First-principles data

InGaZnO$_{4}$ (amorphous), Ga atom (bonded to 5 O; 2.99 Å from the defect) at an O vacancy (charge 0; the missing O was bonded to 2 Ga and 1 Zn; nearest metals Ga at 1.1 Å, Zn at 2.1 Å, Ga at 2.8 Å, Ga at 3.0 Å and Ga at 3.2 Å)
functional: LAK on r2SCAN geometries
remark: such values missed their lab check; a learned potential made the glass
nuclear quadrupole coupling constant C_Q of ⁷¹Ga: -15.8 MHz